{"formula": "LiIrS2", "sg": "P6_3/mmc", "xc": "r2SCAN", "harmonic average of the effective mass of holes over crystal directions [m0]": 1.172}
{"formula": "HfZr2GeC4", "sg": "P3m1", "xc": "PBEsol", "harmonic average of the effective mass of holes over crystal directions [m0]": 1.138, "Hill-averaged shear modulus G_H [GPa]": 48.36, "Young's modulus (Voigt–Reuss–Hill average) [GPa]": 131.2, "elastic stiffness coefficient c11 [GPa]": 226.9, "elastic stiffness coefficient c12 [GPa]": 107.2}